Task: estimate the r2SCAN+rVV10 result for a surface Ni atom (bonded to 6 Al and 3 Ni, and to Cl of the adsorbate; 0.2 Å below the adsorbate-free surface's top heavy atom) beside reacted SOCl2 (split into OS (on Al and Ni) and 2 × Cl (on Al and Ni)) on clean NiAl(110) surface (θ = 1.08 nm⁻²) (remark: other products may be lower).
Answer: minimum bond distance r_min(Ni–Al) 2.34 Å, max. Ni-Al bond distance 2.54 Å, Ni-Ni bond length (min) 2.74 Å, length of the longest nickel–nickel bond 2.76 Å and d(Ni–Cl_ads) 2.40 Å